crystal, symmetry, case, method, remark, result
SrHOI, "P63mc, hexagonal", external pressure of 3 GPa, DFT-r2SCAN, -, "lowest optical phonon frequency at Γ (imaginary shown as negative) 34.35 1/cm; relative permittivity εr (electronic contribution, averaged over directions) 3.399; polarization-averaged long-wavelength refractive index 1.844; linear birefringence (e-ray index minus o-ray index) -0.010"
Al2InBSb4, "Amm2, orthorhombic", -, PET-MAD-S 1.6 (machine-learned potential), -, mean atomic volume 27.6 Å³/atom
InAl4As4Sb, R3m, -, DFT-r2SCAN, -, lowest optical phonon frequency at Γ (imaginary shown as negative) 38.59 1/cm
TaNaK2O8, "I-42m, tetragonal", -, DFT-PBEsol, -, electron band mass 1.40 m_0
Au2RbPS4, "I222, orthorhombic", -, r²SCAN+rVV10, -, mean atomic volume 25.2 Å³/atom
AgCuHgSiTe4, I-4, -, PET-OMat-S (machine-learned potential), -, mean atomic volume 30.5 Å³/atom
RuTi2Si2, "C2/m, monoclinic", -, HISS, -, electronic density of states near the Fermi level (within about 0.4 eV) 0.483 states/eV per atom
NaRb2AsBr2Cl4, "I4/mmm, tetragonal", -, DFT (LDA), doubtful: it includes the strain energy of another functional's geometry, enthalpy of formation -1.55 eV atom⁻¹
LuSi2NbO8, "I-4m2, tetragonal", -, DFT-PBEsol, -, Debye temperature (elastic) 624.5 K
BeZn5S3Te3, P3m1, -, DFT-r2SCAN, -, mean atomic volume 23.0 Å³/atom
WSi2C3, "P63mc, hexagonal", -, r²SCAN+SOC, -, mean atomic volume 11.2 Å³/atom
AlInCdSe3Te, "P1, triclinic", -, PBEsol+D3(BJ), doubtful: it includes the strain energy of another functional's geometry, enthalpy of formation -0.49 eV atom⁻¹
Nb2Au4TlKS8, "Pm, monoclinic", -, PBE0, -, mean atomic volume 28.2 Å³/atom
beta-SrHN, -, -, revM06, -, computed bandgap energy 4.71 eV
CuRh2W, "I4/mmm, tetragonal", -, DFT-HSE06, doubtful: it includes the strain energy of another functional's geometry, enthalpy of formation -0.21 eV atom⁻¹
Co3Si2, "R-3m, rhombohedral", constrained to the Co3Ge2 lattice, MACE-MPA-0 (machine-learned potential), without LO-TO splitting, ω_max(Γ) 349 1/cm
AgCsI2, "P4/nmm, tetragonal", -, DFT-HSE06, -, enthalpy of formation -1.11 eV atom⁻¹
TiSe2Cl2, "P-1, triclinic", -, optB88-vdW, doubtful, electron band mass 2.48 m_0
LuGe2TaO8, "I-4, tetragonal", -, DFT-r2SCAN, doubtful, mh* (harmonic average over directions) 1.554 m_0
MgBeGe2As4, "I-42m, tetragonal", -, rVV10, without LO-TO splitting, ω_max(Γ) 484 1/cm
B11 CuTi, -, -1.2% (100) biaxial strain, DFT-HSE06, without LO-TO splitting, ω_max(Γ) 326 1/cm
AuRu2Ca3, "P4/mmm, tetragonal", -, DFT-PBEsol, -, elastic constant C13 35.17 GPa; elastic constant C33 84.56 GPa; elastic constant C44 25.66 GPa; largest on-site spin moment 0.905 μ_B; VRH Poisson's ratio 0.316
KGeSb, "P3m1, trigonal", -, MS2, -, computed bandgap energy 0.49 eV
ZnLiCsS2, "I-4m2, tetragonal", -, DFT (LDA), doubtful: it includes the strain energy of another functional's geometry, enthalpy of formation -1.26 eV atom⁻¹